r²SCAN+rVV10 run on amorphous SiO₂ with 4.1 OH/nm², reaction [C2H3O2]* + Ru(acac)3 → acac* + [C2H3O2]Ru(acac)2 (Ru(acac)3 = tris(acetylacetonato)ruthenium) at a full inhibitor layer of acetic acid (bound by AcOH + OH* → C2H3O2* + H2O; 3.4 per nm²), less one molecule per cell,, 1.45 nm² supercell (remark: not checked against measurements; one patch of a glass that a learned potential made; the slab has a lower form) finished: apparent barrier (transition state vs. separated reactants) = 1.04 eV, reaction energy from the separated reactants to the adsorbed products = 0.53 eV, overall reaction energy, separated reactants to separated products = 1.14 eV